H<sub>2</sub>STh [Pmmn, #59] was studied in r2SCAN, where its energy of formation equals -1.27 eV per atom.